Computed values

| Formula | Space group | Case | Theory | Volume [Å³/atom] |
|---|---|---|---|---|
| LaCeBr6 | P-6 | - | MACE-MPA-0 (machine-learned potential) | 31.8 |
| HfNbCN | R3m | - | DFT-LDA | 11.1 |
| NbSnO4 | Cmmm | at 6 GPa | vdW-DF2 | 13.2 |
| In2AsPO8 | C2 | - | DFT (PBE) | 14.7 |